Simulation summary

| Crystal | Case | Method | Remark | Result |
|---|---|---|---|---|
| substitutionally Cd-doped Σ9 (221)[11̄0] symmetric tilt boundary in fcc Al | boundary area 0.48 nm² per cadmium atom, laterally clamped tension normal to the boundary at 0 K, bicrystal with 80 sites, least width 5.6 Å, boundary spacing 14 Å, clean bicrystal length as gauge length, tension counted positive | PBEsol | - | normal stress (at 0% strain) -0.2 GPa; normal stress (at 3% strain) 2.8 GPa; normal stress (at 6% strain) 4.8 GPa; normal stress (at 9% strain) 6.4 GPa; normal stress (at 12% strain) 6.8 GPa; normal stress (at 15% strain) 7.5 GPa |
| a perfect crystal of C11b WSi2 | pulled normal to (112) at 0 K with the lateral lattice held and no shear, in its smallest cell, which allows no slip, tension positive | r²SCAN | - | normal stress (at 15.75% strain) 36.9 GPa; normal stress (at 16.5% strain) 36.5 GPa; normal stress (at 18% strain) 35.2 GPa; normal stress (at 21% strain) 31.5 GPa; normal stress (at 24% strain) 28.1 GPa |
| substitutionally Te-doped Σ9 (221)[11̄0] symmetric tilt boundary in fcc Cu | boundary area 0.39 nm² per tellurium atom, laterally clamped tension normal to the boundary at 0 K, bicrystal with 80 sites, least width 5.1 Å, boundary spacing 12 Å, clean bicrystal length as gauge length, tension counted positive | r²SCAN | not fully relaxed; a rearranged structure's, as it has already given way in part | normal stress (at 12% strain) 7.7 GPa; normal stress (at 19.5% strain) 6.5 GPa; normal stress (at 21% strain) 7.0 GPa |
| a perfect crystal of fcc Ag | pulled normal to (111) at 0 K with the lateral lattice held and no shear, in its smallest cell, which allows no slip, tension positive | r²SCAN | - | normal stress (at 30% strain) 11.0 GPa |
| the Σ3 (112)[1-10] symmetric tilt grain boundary in bcc W | pulled along its normal at 0 K with the lateral lattice held, 20-site bicrystal 2.7 Å across at its narrowest with boundaries 13 Å apart, 450 eV cutoff, strain counted from the clean bicrystal's length, tension positive | r²SCAN | - | normal stress (at 18% strain) 45.5 GPa; normal stress (at 21% strain) 47.8 GPa; normal stress (at 24% strain) 49.4 GPa |
| interstitial O at the Σ5 (310)[001] symmetric tilt grain boundary in bcc Mo | boundary area 0.31 nm² per oxygen atom, laterally clamped tension normal to the boundary at 0 K, bicrystal with 52 sites, least width 5.2 Å, boundary spacing 13 Å, clean bicrystal length as gauge length, tension counted positive | RPBE | not fully relaxed | normal stress (at 15% strain) 14.4 GPa; normal stress (at 18% strain) 13.2 GPa; normal stress (at 21% strain) 13.8 GPa |
| Σ3 (112)[11̄0] symmetric tilt grain boundary in fcc Ir | laterally clamped tension normal to the boundary at 0 K, bicrystal with 32 sites, least width 2.7 Å, boundary spacing 13 Å, 450 eV energy cutoff, clean bicrystal length as gauge length, tension counted positive | r²SCAN | - | normal stress (at 13.5% strain) 29.6 GPa |
| perfect crystal of C11b MoSi2 | tension normal to (112) at 0 K, lateral lattice fixed, no shear, smallest cell so no slip is possible, tensile stress positive | PBEsol | - | normal stress (at 16.5% strain) 36.5 GPa; normal stress (at 17.25% strain) 36.4 GPa; normal stress (at 18% strain) 36.1 GPa; normal stress (at 21% strain) 33.3 GPa; normal stress (at 24% strain) 30.2 GPa |
| (0001) twin boundary in WC-type TaN | laterally clamped tension normal to the boundary at 0 K, bicrystal with 16 sites, least width 2.9 Å, boundary spacing 11 Å, 520 eV energy cutoff, clean bicrystal length as gauge length, tension counted positive | RPBE | - | normal stress (at 16.5% strain) 74.3 GPa; normal stress (at 17.25% strain) 73.7 GPa; normal stress (at 18% strain) 72.9 GPa |
| perfect crystal of hcp Ru | tension normal to (303̄1) at 0 K, lateral lattice fixed, no shear, smallest cell so no slip is possible, tensile stress positive | r²SCAN | - | normal stress (at 0% strain) -0.1 GPa; normal stress (at 3% strain) 16.2 GPa; normal stress (at 6% strain) 28.4 GPa; normal stress (at 9% strain) 37.2 GPa; normal stress (at 12% strain) 43.4 GPa; normal stress (at 15% strain) 47.3 GPa |